When a near-interface H-decorated B_Si defect in the polar-face SiO<sub>2</sub>/4H-SiC stack (3.7 Å into the 4H-SiC from interface 1, the Si face, (0001), of 4H-SiC against SiO2) is calculated with HISS (remark: one site in one model; one charge is only metastable; the same calculation in HSE06 missed its lab check), the transition level above valence band of 4H-SiC (0/-1) is 4.09 eV.